| Formula | Symmetry | System | Theory | Remark | Result | experiment |
|---|---|---|---|---|---|---|
| CuInO | P2/c | +4.5% uniaxial strain along [100] | PBEsol | - | longest Cu–X distance (X = first-shell neighbor) 1.812 Å | - |
| TaCoP | Pnma | - | PBE | - | total magnetic moment per atom 0.00 μ_B/atom | - |
| NbMo2WTe8 | Pm | - | PBE+D3(BJ) | - | mean Nb-site bond distance (CN = 8) 2.820 Å | - |
| SnLaLiP2 | Pmmm | - | SevenNet-0 (machine-learned potential) | - | formation energy per atom -0.74 eV atom⁻¹ | - |
| gamma-germanium(IV) nitride | Fd-3m | +2% uniaxial strain along [110] | PBE | doubtful | hole conductivity effective mass (directional harmonic mean) 0.919 m0 | - |
| ordered CuIn0.5Al0.5O2 | P-3m1 | - | RPBE | - | computed lowest direct bandgap 1.474 eV | - |
| FeClBr | - | two-dimensional (2D) nanosheet | PBE | doubtful | work function 4.98 eV | - |
| stannous oxide (SnO) | - | two-dimensional (2D) nanosheet, +1.5% uniaxial strain along a shortest lattice vector | MS2 | - | E_vac − E_VBM 5.75 eV | - |
| ordered Hf0.4Ti0.6N | I4/mmm | - | LAK | - | electronic density of states near the Fermi level (within about 0.2 eV) 0.400 states/eV per atom | - |
| NiCoFe | I4mm | - | EAM (force field) | - | shear modulus (VRH average) 43.27 GPa; Hill Young's modulus E_H 118.6 GPa; elastic constant C11 157.6 GPa; elastic constant C12 145.2 GPa; elastic constant C13 152.0 GPa; elastic constant C33 171.7 GPa | NiCoFe (Fm-3m): shear modulus = 60 GPa (polycrystal); NiCoFe (fcc, Fm-3m): Young's modulus = 162.3 GPa (tensile test) |
| V2NaS4 | P2/m | on the lattice of NaCr2S4 | PBE | - | total magnetic moment per atom 0.43 μ_B/atom | - |
| SrFCl | F-43m | - | PBE | without LO-TO splitting | ω_max(Γ) 217 cm-1 | - |
| NbMoN2 | P-3m1 | - | r2SCAN | - | cell length a 2.890 Å; unit-cell parameter c 5.753 Å; ρ_calc 8.657 g/cm^3; mean nearest-neighbour distance 2.194 Å; minimum distance from Nb to its nearest neighbors 2.220 Å; longest Nb–X distance (X = first-shell neighbor) 2.220 Å | - |
| polar orthorhombic zirconium oxide | - | - | r2SCAN | doubtful: the result may have an error that comes from the set-up or the analysis | m_e* 2.05 m0 | - |
| AlGa2P3 | Cmc21 | Cmc21 order with 44% unlike pairs | PBE | - | cell volume per atom 21.2 Å^3/atom | - |
| Ga2SeS | - | sheet | r2SCAN | doubtful | E_vac − E_CBM 3.49 eV | - |